Simulation summary

compound, symmetry, case, functional, result
Zr8Al4CN3, P-3m1, "Si substituting for Al (site 2 of 2), 1 in 12", HSE06 hybrid DFT, D(E) averaged from about 0.4 eV below to about 0.4 eV above EF 0.301 states/eV per atom
Mo4S5Se2Te, Pm, "sheet, 3 layers", HSE06+D3, energy of cleavage 0.4 J m⁻²
BaLi2SiTe4, No. 121, "Sb-for-Te substitution, 1 in 16", DFT (PBEsol), cell spin magnetic moment 0.926 Bohr magnetons; largest atomic spin magnetic moment 0.205 Bohr magnetons
CsF2Tl, No. 12, "(010) surface plane, 8.3 Å film", mTASK, ionisation energy 5.3 eV
Mo7V5, No. 12, -, DFT (PBEsol), Debye characteristic temperature from elastic data 449.5 K
Mg4ScSe5, No. 139, "(001) surface plane, 13.7 Å film", r2SCAN meta-GGA, D(E) averaged from about 0.2 eV below to about 0.2 eV above EF 0.261 states/eV per atom
Co5FeNi12, No. 65, "(010) surface plane, 10.5 Å film", r2SCAN meta-GGA, WF 4.5 eV
BiIrSc, No. 216, "(110) surface plane, 4.5 Å film", PET-OMAD-S (machine-learned potential), γ_surf 1.1 J m⁻²
GaGeY, No. 156, -, r2SCAN meta-GGA, D(E) averaged from about 0.2 eV below to about 0.2 eV above EF 0.148 states/eV per atom
AgGa2Se4, No. 82, "Al-for-Ga substitution (site 1 of 2), 1 in 10", PET-OMat-S (machine-learned potential), substitutional energy -0.6 eV
BeMgSe2, No. 122, "(110) surface plane, 4.0 Å film", DFT-LDA, electron affinity 3.2 eV
Pb8S5SeTe2, P2/m, -, DFT-LDA, computed maximum gap around the Fermi energy 0.203 eV; computed highest occupied to lowest unoccupied eigenvalue gap 0.203 eV